{"compound": "amorphous InGaZnO4 (cooled at 270 K/ps)", "system": "O atom (bonded to 2 Ga and 1 Zn; 2.70 Å from the defect) at an O vacancy holding one H (charge +1; as H on metal; the missing O was bonded to 2 In, 1 Ga and 1 Zn; nearest metals In at 2.0 Å, Zn at 2.2 Å, In at 2.8 Å, Ga at 3.3 Å and Ga at 3.5 Å)", "method": "HSE06 on r2SCAN geometries", "remark": "such values missed their lab check; a learned potential made the glass; includes a lasting rearrangement of the glass", "¹⁷O NMR quadrupolar coupling parameter C_Q [MHz]": 5.34}
{"compound": "trigonal YOF", "system": "ruthenium at the yttrium position (RuY)", "method": "DD-RSH-CAM", "shortest Ru–O bond length, q = -3 [Å]": 2.10, "Ru off-site displacement, q = -3 [Å]": 1.24}
{"compound": "SiBr3(ads) → SiBr2(ads) + Br(ads) on the Mo(321) surface", "method": "harmonic transition-state theory on r2SCAN+rVV10//rev-vdW-DF2", "remark": "the same calculation in rev-vdW-DF2 missed its lab check on barriers; a reactant or product has no intact minimum; further bonds break past the saddle", "log10 of the rate constant of the forward reaction in s⁻¹ at 200 °C": 11.5, "log10 of the rate constant of the forward reaction in s⁻¹ at 300 °C": 11.7, "log10 of the rate constant of the forward reaction in s⁻¹ at 400 °C": 11.8}
{"compound": "a 3-layer stack of WS2 in AbA BcB AbA stacking", "system": "sites lettered from the bottom, anions in capitals", "method": "HSE06 on r2SCAN+rVV10 geometries", "remark": "not checked against measurements", "VBM at Γ relative to the vacuum level above [eV]": -5.574, "layer 1 character of the valence-band maximum (bottom layer = 1) [%]": 20, "layer 2 character of the valence-band maximum (bottom layer = 1) [%]": 60, "layer 3 character of the valence-band maximum (bottom layer = 1) [%]": 20, "E_CBM(K) − E_vac (top side) [eV]": -3.804, "fraction of the CBM probability density in layer 1 from the bottom [%]": 50}